crystal; symmetry; system; method; remark; result
ordered KCl0.5Br0.5; P4/mmm; -; SCAN+rVV10; -; average volume per atom 33 Å3/atom
Cd6 Hf1 O8; Fm-3m; -; r²SCAN+D3(BJ); -; calculated smallest valence-to-conduction band gap at the same k-point 0.767 eV
Cr4 Ta1 Ti1; F-43m; -1% (110) biaxial strain; HSE06; -; calculated VBM–CBM gap 0.0 eV
Fe1 Ga2 Rh3; P4/mmm; -; r²SCAN; -; magnetization M 0.7 μB per atom
Cs2NaAlBr6; Fm-3m; -; r²SCAN; -; E_f -1.8 eV atom⁻¹
AlB2-type ZrB2; P6/mmm; -0.5% biaxial strain in the (10-10) plane; r²SCAN; -; "DOS near E_F (about ±0.2 eV) 0.098 states/eV per atom; elastic strain energy 0.988 meV/atom; average in-plane stress (tensile positive) -3.103 GPa"
C1 Zr3; R-3c; -; GGA-PBEsol; -; "DOS near E_F (about ±0.2 eV) 0.887 states/eV per atom; shear modulus (VRH average) 62.92 GPa; Young's modulus (Voigt–Reuss–Hill average) 162.5 GPa; stiffness matrix element C11 217.2 GPa; stiffness matrix element C12 83.64 GPa; stiffness matrix element C13 84.26 GPa"
AlScZr2; Pmm2; -; GGA-PBEsol; -; "DOS near E_F (about ±0.2 eV) 1.164 states/eV per atom; average v_F 2.359 10⁵ m/s; shear modulus (VRH average) 38.23 GPa; Young's modulus (Voigt–Reuss–Hill average) 99.95 GPa; direction-averaged ω_p 3.477 eV; (ρλ)_avg over directions 11.91 10⁻¹⁶ Ω m²"
NbWS4; P2/m; -; PBEsol+DMFT; -; "maximum dynamically screened moment of a d shell in the paramagnetic state 0.136 Bohr magnetons; largest instantaneous d-shell magnetic moment 1.675 Bohr magnetons; m*/m_band 1.049"
Ga1 In1 Lu1; P-6m2; -; GGA-PBEsol; -; "polycrystalline transverse sound velocity 1.968 km s⁻¹; elastic Debye temperature θ_D 236.9 K"
Co3 Fe2 Ni1; C2/m; -; SOGGA11; -; average volume per atom 12 Å3/atom
ScRhTe; F-43m; +2.25% biaxial strain in the (001) plane, other dimensions held; HSE06; without LO-TO splitting; ω_max(Γ) 217 cm⁻¹
Cs1 H2 I1; Pmmn; +2.4% (001) biaxial strain; r²SCAN; -; "lowest zone-centre optic mode frequency (negative when imaginary) -153.7 cm⁻¹; average electronic part of the relative permittivity 2.601; direction-averaged n(0) 1.613"
Ag1 Sr4; Pm-3m; -; LDA; doubtful; DOS near E_F (about ±0.2 eV) 0.810 states/eV per atom
Cs1 H2 Na1 Pd1; R3m; -; GGA-PBEsol; doubtful: the cell is unstable against strain in DFT; "stiffness matrix element C11 7.82 GPa; stiffness matrix element C12 27.63 GPa; stiffness matrix element C13 9.00 GPa; stiffness matrix element C33 32.81 GPa; stiffness matrix element C44 5.10 GPa"
Ba2 Br2 F1 H1; P-4m2; -; optB88-vdW; -; lowest zone-centre optic mode frequency (negative when imaginary) 74.06 cm⁻¹